Computed values

[PET-OMat-S (machine-learned potential)] ZrPt2Si2 (P4/nmm): elastic constant C44 = 54.87 GPa, Poisson's ratio from the Hill-averaged bulk and shear moduli = 0.381, isotropic aggregate V_P = 4.674 km/s, aggregate shear-wave velocity V_S = 2.051 km/s, elastic-constant Debye temperature T_D = 271.7 K
[PBEsol] rhombohedral KNa₂Au₃P₂ (R3̄m): elastic constant C44 = 17.03 GPa, highest Γ-point phonon frequency of the simulation cell = 358.5 cm-1, Poisson's ratio from the Hill-averaged bulk and shear moduli = 0.323, isotropic aggregate V_P = 2.870 km/s, aggregate shear-wave velocity V_S = 1.467 km/s, elastic-constant Debye temperature T_D = 172.9 K
[MACE-MPA-0 (machine-learned potential)] tetragonal TiNb₂B₂ (P4/mbm): elastic constant C44 = 184.1 GPa, Poisson's ratio from the Hill-averaged bulk and shear moduli = 0.246, isotropic aggregate V_P = 8.160 km/s, aggregate shear-wave velocity V_S = 4.736 km/s, elastic-constant Debye temperature T_D = 677.8 K
[PBEsol] RbMgCrF6 (P312): elastic constant C44 = 14.14 GPa, largest on-site spin moment = 2.507 μB, Poisson's ratio from the Hill-averaged bulk and shear moduli = 0.306, isotropic aggregate V_P = 4.352 km/s, aggregate shear-wave velocity V_S = 2.303 km/s, elastic-constant Debye temperature T_D = 304.3 K
[r2SCAN] tetragonal CdZn₂HgTe₄ (I4̄): elastic constant C44 = 26.37 GPa, Poisson's ratio from the Hill-averaged bulk and shear moduli = 0.313, isotropic aggregate V_P = 3.354 km/s, aggregate shear-wave velocity V_S = 1.751 km/s, elastic-constant Debye temperature T_D = 184.6 K
[PET-OMAD-S (machine-learned potential)] BaCaAs2 (P-6m2): elastic constant C44 = 26.49 GPa, Poisson's ratio from the Hill-averaged bulk and shear moduli = 0.263, isotropic aggregate V_P = 3.953 km/s, aggregate shear-wave velocity V_S = 2.243 km/s, elastic-constant Debye temperature T_D = 237.9 K
[SevenNet-0+D3(BJ) (machine-learned potential)] Ba2AgO2F (R-3m): elastic constant C44 = 8.61 GPa, Poisson's ratio from the Hill-averaged bulk and shear moduli = 0.407, isotropic aggregate V_P = 3.338 km/s, aggregate shear-wave velocity V_S = 1.324 km/s, elastic-constant Debye temperature T_D = 156.2 K
[r2SCAN] tetragonal SnGe₂Si₅ (P4̄2m): elastic constant C44 = 70.03 GPa, Poisson's ratio from the Hill-averaged bulk and shear moduli = 0.211, Vickers hardness (empirical model) = 8.776 GPa, isotropic aggregate V_P = 6.503 km/s, aggregate shear-wave velocity V_S = 3.936 km/s, elastic-constant Debye temperature T_D = 459.6 K
[PET-MAD-S 1.6 (machine-learned potential)] tetragonal LiSrSb (P4/nmm): elastic constant C44 = 33.36 GPa, Poisson's ratio from the Hill-averaged bulk and shear moduli = 0.192, isotropic aggregate V_P = 4.079 km/s, aggregate shear-wave velocity V_S = 2.518 km/s, elastic-constant Debye temperature T_D = 273.2 K
[SevenNet-0 (machine-learned potential)] HfZr2Ag (P4/mmm) (remark: doubtful: it relaxed to a cell whose proportions differ from the given one's by over 8%): elastic constant C44 = 30.18 GPa, Poisson's ratio from the Hill-averaged bulk and shear moduli = 0.431, isotropic aggregate V_P = 3.738 km/s, aggregate shear-wave velocity V_S = 1.300 km/s, elastic-constant Debye temperature T_D = 157.2 K
[PET-MAD-S 1.6 (machine-learned potential)] hexagonal Mg₃ZnAl₃ (P6₃/m): elastic constant C44 = 19.86 GPa, Poisson's ratio from the Hill-averaged bulk and shear moduli = 0.361, isotropic aggregate V_P = 5.112 km/s, aggregate shear-wave velocity V_S = 2.386 km/s, elastic-constant Debye temperature T_D = 305.4 K
[PET-OMAD-S+D3(BJ) (machine-learned potential)] rhombohedral InAl₆Sb₇ (R3m): elastic constant C44 = 23.54 GPa, Poisson's ratio from the Hill-averaged bulk and shear moduli = 0.286, Vickers hardness (empirical model) = 4.061 GPa
[PET-OMAD-S (machine-learned potential)] hexagonal CaIn₂Bi₂ (P6₃/mmc): elastic constant C44 = 11.40 GPa, Poisson's ratio from the Hill-averaged bulk and shear moduli = 0.314, isotropic aggregate V_P = 2.826 km/s, aggregate shear-wave velocity V_S = 1.470 km/s, elastic-constant Debye temperature T_D = 151.8 K
[PET-OMat-S (machine-learned potential)] rhombohedral BaCu₂In (R3̄m): elastic constant C44 = 9.36 GPa, Poisson's ratio from the Hill-averaged bulk and shear moduli = 0.347, isotropic aggregate V_P = 3.218 km/s, aggregate shear-wave velocity V_S = 1.556 km/s, elastic-constant Debye temperature T_D = 177.3 K
[PET-OMAD-S (machine-learned potential)] trigonal Pt₃SeTe₅ (P31m): elastic constant C44 = 13.29 GPa, Poisson's ratio from the Hill-averaged bulk and shear moduli = 0.357, isotropic aggregate V_P = 2.866 km/s, aggregate shear-wave velocity V_S = 1.351 km/s, elastic-constant Debye temperature T_D = 157.4 K
[PET-OMat-S (machine-learned potential)] hexagonal Ti₄GeC₂Bi (P6̄m2): elastic constant C44 = 72.07 GPa, Poisson's ratio from the Hill-averaged bulk and shear moduli = 0.255, isotropic aggregate V_P = 5.643 km/s, aggregate shear-wave velocity V_S = 3.235 km/s, elastic-constant Debye temperature T_D = 435.6 K
[SevenNet-0 (machine-learned potential)] trigonal Rb₂GeF₆: elastic constant C44 = 5.71 GPa, Poisson's ratio from the Hill-averaged bulk and shear moduli = 0.313, isotropic aggregate V_P = 2.875 km/s, aggregate shear-wave velocity V_S = 1.500 km/s, elastic-constant Debye temperature T_D = 194.2 K
[EAM (force field)] Mo4Ni3 (P6/mmm): elastic constant C44 = 57.76 GPa, Poisson's ratio from the Hill-averaged bulk and shear moduli = 0.292
[PET-OMat-S (machine-learned potential)] tetragonal ScTiPd₂ (P4/mmm): elastic constant C44 = 43.36 GPa, Poisson's ratio from the Hill-averaged bulk and shear moduli = 0.382, isotropic aggregate V_P = 4.690 km/s, aggregate shear-wave velocity V_S = 2.049 km/s, elastic-constant Debye temperature T_D = 266.7 K
[PET-OMat-S (machine-learned potential)] Zn3Ga2Ge3N8 (P-4): elastic constant C44 = 131.4 GPa, Poisson's ratio from the Hill-averaged bulk and shear moduli = 0.251
[EAM (force field)] rhombohedral NiAgCu₂ (R3̄m): elastic constant C44 = 27.22 GPa, Poisson's ratio from the Hill-averaged bulk and shear moduli = 0.382, isotropic aggregate V_P = 4.107 km/s, aggregate shear-wave velocity V_S = 1.793 km/s, elastic-constant Debye temperature T_D = 254.1 K
[PET-MAD-S 1.6+D3(BJ) (machine-learned potential)] RbK2H2F (I4/mmm): elastic constant C44 = 9.79 GPa, Poisson's ratio from the Hill-averaged bulk and shear moduli = 0.226, isotropic aggregate V_P = 4.045 km/s, aggregate shear-wave velocity V_S = 2.408 km/s, elastic-constant Debye temperature T_D = 284.7 K
[SevenNet-0 (machine-learned potential)] tetragonal MoIr₂Co (I4/mmm): elastic constant C44 = 112.8 GPa, Poisson's ratio from the Hill-averaged bulk and shear moduli = 0.384, isotropic aggregate V_P = 4.551 km/s, aggregate shear-wave velocity V_S = 1.976 km/s, elastic-constant Debye temperature T_D = 276.2 K
[MACE-MPA-0+D3(BJ) (machine-learned potential)] rhombohedral Cd₃InGaO₆ (R3m): elastic constant C44 = 17.94 GPa, Poisson's ratio from the Hill-averaged bulk and shear moduli = 0.400